RPBE//rev-vdW-DF2 predicts that the reaction CH3CH2C(O)CHCCHC* + O* → CH3CHC(O)CHCCHC* + OH* on the Ru(0001) surface (remark: the barrier may be too low, as DFT didn't follow the whole path) has an activation energy E_a (reference: reactants adsorbed separately) of 1.17 eV.